1T-tantalum(IV) selenide (ε_biaxial = -3%, strain plane (0001)) was studied in r2SCAN meta-GGA, where its D(E) averaged from about 0.4 eV below to about 0.4 eV above E_F equals 0.427 states/eV per atom.

Ni_Co in V6IrCo (Pm-3, no. 200) (1 of 4 replaced) was studied in TPSS, where its D(E) averaged from about 0.4 eV below to about 0.4 eV above E_F equals 0.931 states/eV per atom.